Computed values

- RbAgC₂ in P4/mmm: DFT-LDA E_f 0.49 eV per atom
- TaCoAg in Cmcm, +1.6% uniaxial strain along [010]: EAM (force field) strain energy 1.195 meV atom⁻¹, σ (uniaxial, tension positive) 1.522 GPa